Mg₂Zn₄Se₅Te (space group Cm)
functional: DFT-r2SCAN
mean atomic volume: 24.9 Å³ per atom

LaYAuSi₃ (space group Fmmm), Cu incorporated on the Au sublattice (Cu_Au), 1 out of 4
functional: vdW-DF-C09
density of states within about 0.4 eV of the Fermi energy: 0.353 states/eV per atom

NbCrTe₅ (space group P2₁/m), (001) slab, film 20.1 angstroms in thickness
functional: DFT-PBEsol
electron work function: 4.57 eV

AgAuIn₂O₄ (space group P2/m)
functional: DFT-HSE06
calculated E_gap: 1.40 eV

HfZrCTe (space group P3̄m1)
functional: r2SCAN+SOC
density of states within about 0.4 eV of the Fermi energy: 0.247 states/eV per atom

TiNb₃Co₄Si₄ (space group Pm)
functional: MACE-MPA-0 (machine-learned potential)
bulk modulus B: 150 GPa

Ca₂AgGaN (space group P2₁/m), (010) slab, film 5.4 angstroms in thickness
functional: r2SCAN+SOC
density of states within about 0.2 eV of the Fermi energy: 0.361 states/eV per atom

AgCuHgGeSe4 (space group I-4), neutral Se vacancy, 32-atom cell, from the pure elements
functional: DFT-PBEsol
defect formation enthalpy ΔHf: 1.58 eV